Compound & System & Theory & Remark & Result \\
\hline
single indium solute atom on a substitutional site 1.2 Å below the (110) surface of rhodium & - & BEEF-vdW on rescaled rev-vdW-DF2 geometries & the same calculation in rev-vdW-DF2 missed its lab check on pure metals & substitutional impurity formation energy (μ_In set by gaseous InH3 minus 3/2 H2, μ_Rh by bulk solid Rh) -2.83 eV; E_seg (vs. equivalent site 5.2 Å deep, negative when this site is preferred) -0.51 eV \\
H-capped Si(111) with H bonded 1:1 to the top-layer Si atoms & O atom (bonded to Ru; one of 2 alike) of intact adsorbed RuO4, adsorption density 0.87 nm⁻² & r2SCAN ΔSCF on r2SCAN+rVV10 geometries & not checked against measurements; at best metastable, as a reacted form is lower; a bond of the surface opens; less sure, as electrons probably drifted into a level that the hole pulls down & ΔE_B(O 1s) relative to Ru-bonded O in RuO4 gas -4.47 eV; O 1s BE shift due to final-state effects, referenced to O bound to Ru in RuO4 vapor -3.42 eV \\
one extra Cu atom in carbon-doped silicon oxide (SiCOH) with a 1:3 methyl-to-Si ratio & q = -1, E_F = E_g/2 above the VBM, average of the lowest-energy sites of all cells & PBEsol on r2SCAN geometries & not checked against measurements; the glass is a bond-switching model & solution energy with bulk copper as the reference state 4.26 eV; solution energy relative to a free Cu atom 0.18 eV \\
the second transition state in the aqueous oxidation of the Si-Si bond of SiH3-SiH3 (a cluster model of silicon) by H2O2 with NH3 & 3 further explicit waters, etchant at 1 mol/L, its parts already together, multistep oxidation; at this point: Si-O forms, Si-Si breaks and O-O breaks & ωB97M-V/SMD//B3LYP-D4 & - & Wiberg bond index (WBI) for the Si-Si bond to the departing group 0.73; q_IAO(central Si) 0.64 e; IAO atomic charge on the departing Si atom 0.33 e \\